First-principles data

Task: estimate the transition-state theory on rev-vdW-DF2//r²SCAN+rVV10 (no better than guessing on published processes) result for the initial uptake of bis(ethylcyclopentadienyl)ruthenium after the inhibitor butylphosphonic acid (100 Pa; a layer with a one-molecule gap in each cell wherever it stays, which leaves SiOCH with none) on bare Ru(0001) versus methylated amorphous SiO2 (a model of SiOCH), with 2.8 Si-CH3 and 1.4 OH per nm² (p_precursor = 10 Pa) (remark: this method missed its lab check on sticking probabilities; first steps on ideal surfaces, not a film's selectivity; one patch of a glass that a learned potential made; the limits are for a further step that takes 1 s or no time; the slab may have a lower form; this approach missed its lab check on selectivity; uptake on Ru(0001) is rough; uptake on SiOCH may be too high).
Answer: lower limit of log10 r_uptake(Ru(0001)) − log10 r_uptake(SiOCH) at 150 °C -3.3 and upper limit of log10 of the uptake rate on Ru(0001) over that on SiOCH at 150 °C -0.3